First-principles data

MnScTiO4 (Imma), (101) surface by r²SCAN -> surface energy 1.31 J/m2
LiNi<sub>5</sub>Sn<sub>3</sub> (#182), (10-11) slab by r²SCAN -> surface energy 1.26 J/m2
GdHg<sub>7</sub>Zn<sub>8</sub>PSe<sub>8</sub>S<sub>7</sub> (#8), (11-3) slab by r2SCAN+rVV10 -> surface energy 0.50 J/m2
La2IrTa3O12 (P-1), (-111) surface by r²SCAN -> surface energy 0.90 J/m2
Sc<sub>2</sub>Zr<sub>7</sub>O<sub>2</sub>N<sub>8</sub> (#166), (0001) slab by r²SCAN -> surface energy 0.27 J/m2
L12 NbRu<sub>3</sub> (#221), (221) slab by r²SCAN -> surface energy 2.68 J/m2
Mg<sub>2</sub>GeTe<sub>4</sub> (#227), (211) slab by r2SCAN+rVV10 (remark: perhaps lowered by a distortion) -> surface energy 0.30 J/m2
GaSi<sub>3</sub>C<sub>3</sub>N (#25), (010) slab by r²SCAN (remark: may be polar) -> surface energy 2.54 J/m2
Ba<sub>12</sub>Ga<sub>3</sub>O<sub>4</sub> (#204), (211) slab by r2SCAN+rVV10 (remark: perhaps lowered by a distortion) -> surface energy 0.57 J/m2
W<sub>35</sub>C<sub>37</sub> (#38), (011) slab by r²SCAN -> surface energy 3.46 J/m2
Cd<sub>2</sub>TiTe<sub>4</sub> (#82), (112) slab by r2SCAN+rVV10 -> surface energy 0.44 J/m2
Ni<sub>21</sub>B<sub>20</sub> (#12), (11-2) slab, no spin by r²SCAN -> surface energy 1.59 J/m2
orthorhombic strontium stannate (#62), (001) slab by r²SCAN -> surface energy 1.41 J/m2
CsHf<sub>2</sub>Te<sub>4</sub> (#10), (001) slab by r2SCAN+rVV10 -> surface energy 0.25 J/m2
Sc<sub>6</sub>Al<sub>2</sub>N (#225), (110) slab by r²SCAN -> surface energy 1.57 J/m2
Ba<sub>2</sub>NiGe<sub>2</sub> (#65), (100) slab, no spin by r²SCAN -> surface energy 0.70 J/m2